Simulation summary

Task: estimate the a mean-field microkinetic model on optB88-vdW//rev-vdW-DF2 (worse than guessing on published processes) result for thermal ALD of Rh on Rh(111) from Rh(Me-amd)(CO)2, then chd (doses: 10 Pa for 2 s then 100 Pa for 10 s, with 5 s purges, Me-amd: N,N'-dimethylacetamidinate, chd: 1,3-cyclohexadiene) (remark: this model missed its lab check; the model has no sink for the precursor's carbon, so any that stays limits growth; unlimited, CVD-like growth from an endless supply of gas, with solid C favoured).
Answer: net Rh growth per cycle at 300 °C 0.97 atoms/nm²